crystal; case; theory; remark; segregation energy from the ninth atomic layer to the second atomic layer (negative if favourable) [eV]
clean Ge(001)-(2×1); neutral Al atom on Ge's site, surface supercell of 1.28 nm²; r²SCAN+rVV10; this method missed its lab check; -0.02